crystal & symmetry & functional & remark & energy relative to the Fdd2 structure [meV/atom] \\
\hline
cristobalite-like GeSe$_2$ & I$\bar{4}$2d & PET-OMAD-S (machine-learned potential) & doubtful: it includes the strain energy of another functional's geometry & 1.970 \\